Calculated properties

CaTaNO2 in Imma
functional: SevenNet-0 (machine-learned potential)
formation enthalpy: -2.36 eV per atom

Al2GaBAs4 in Imm2
functional: PET-OMat-S (machine-learned potential)
formation enthalpy: 0.10 eV per atom

CdHg3Pb2Si2P8 in C2
functional: optB86b-vdW
remark: doubtful: it includes the strain energy of another functional's geometry
formation enthalpy: 0.10 eV per atom

PbPtZr in F-43m
functional: RPA@r2SCAN
formation enthalpy: -0.82 eV per atom

CdPdMnTi in Pmmm
functional: PET-OMat-S (machine-learned potential)
remark: doubtful: it relaxed to a cell whose proportions differ from the given one's by over 8%
formation enthalpy: -0.13 eV per atom

SnGe3S4 in Pmmm
functional: PBEsol
formation enthalpy: -0.32 eV per atom

InZr4Hf in Cmmm
functional: r2SCAN+SOC
formation enthalpy: -0.15 eV per atom

Ni4EuSb2 in R-3m
functional: MACE-MPA-0 (machine-learned potential)
formation enthalpy: -0.34 eV per atom